Computed values

CO4Si in I41md, #109, ε = +2.4% along [110], all other strain components zero; r2SCAN; harmonic mean of the directional hole effective masses 2.195 mₑ; energy difference ΔE with respect to the unstrained lattice 3.004 meV atom⁻¹; σ_uniaxial (tensile > 0) 4.962 GPa
spinel O4Sc2Zn; LDA; harmonic mean of the directional hole effective masses 0.936 mₑ
AlGa2LuO6 in R3, #146; PBE; harmonic mean of the directional hole effective masses 2.134 mₑ; modulus of rigidity (Hill average) 78.33 GPa; VRH-averaged elastic modulus E 204.3 GPa; C11 324.8 GPa; C12 158.9 GPa
InGa2Al2As5 in Cm, -2% biaxial strain in the (001) plane; PBE; harmonic mean of the directional hole effective masses 0.116 mₑ; energy difference ΔE with respect to the unstrained lattice 7.353 meV atom⁻¹; average in-plane normal stress (+ tensile, − compressive) -2.389 GPa
BrCaCl in P2/m, #10, (001)-plane biaxial strain: -1.2%; PBE+D3(BJ) (remark: doubtful); harmonic mean of the directional hole effective masses 1.394 mₑ
CeO3Sr in P3m1, #156; SCAN; harmonic mean of the directional hole effective masses 3.154 mₑ
Al6As6GaP in Cm, #8; rSCAN; harmonic mean of the directional hole effective masses 0.263 mₑ
AlSb, +2.4% equibiaxial strain in (111), other strain components zero; PBE+D3(BJ); harmonic mean of the directional hole effective masses 0.160 mₑ; energy difference ΔE with respect to the unstrained lattice 13.70 meV atom⁻¹; average in-plane normal stress (+ tensile, − compressive) 2.910 GPa; vs measured: unstrained AlSb (zincblende, F-43m): hole mass = 0.4 m_e (300 K)
HfZr3O8 in C222, +1.5% biaxial strain in the (001) plane; PBE (remark: doubtful); harmonic mean of the directional hole effective masses 2.048 mₑ
CdO4Sn3 in P4mm, #99; LDA; harmonic mean of the directional hole effective masses 0.899 mₑ
orthorhombic Se2Si, (001)-plane biaxial strain: +0.75%; r2SCAN+rVV10; harmonic mean of the directional hole effective masses 1.327 mₑ; energy difference ΔE with respect to the unstrained lattice 0.077 meV atom⁻¹; average in-plane normal stress (+ tensile, − compressive) 0.181 GPa
PbSeSn2Te2 in P21/m, #11; PBE (remark: doubtful: the gap is so narrow that the bands may be inverted); harmonic mean of the directional hole effective masses 0.071 mₑ
PtSe2, 2D sheet, +0.5% in-plane uniaxial strain perpendicular to the shortest lattice vector; LAK; harmonic mean of the directional hole effective masses 2.751 mₑ; energy difference ΔE with respect to the unstrained lattice 0.228 meV atom⁻¹; uniaxial stress (tension positive) 0.378 N/m
BaAl2ZrO6 in R32; PBEsol; harmonic mean of the directional hole effective masses 1.030 mₑ
C in Fd-3m, #227, (001)-plane biaxial strain: -1%; r2SCAN; harmonic mean of the directional hole effective masses 0.318 mₑ; energy difference ΔE with respect to the unstrained lattice 4.328 meV atom⁻¹; average in-plane normal stress (+ tensile, − compressive) -12.53 GPa; vs measured: C (diamond, Fd-3m): hole mass = 1.1 m_e (single crystal, 1e+16 carriers per cm³, 300 K, type IIb, p-type, optical)
O4SiSn in P21, #4; PBEsol (remark: doubtful); harmonic mean of the directional hole effective masses 5.227 mₑ